With WC, we obtain for Ti2TaVSi4 (space group Pmmm) (-0.75% uniaxial strain along [010]) an electronic density of states near the Fermi level (within about 0.2 eV) of 0.553 states/eV per atom.

Calculations on CaMg2Bi2 (space group P-3m1) (-4.5% uniaxial strain along [11-20], other dimensions held) with SevenNet-0 (machine-learned potential) yield a lowest q = 0 optical phonon frequency ν_opt (minus sign if imaginary) of 49.69 cm-1.

Calculations on an atomically thin sheet of TiOCl with PW91 yield a vacuum work function of 5.2 eV.

Calculations on the tin zinc selenide Sn4ZnSe5 (space group I4/mmm) (under an applied pressure of 1 GPa) with r²SCAN yield a volumetric strain of -3.110 %.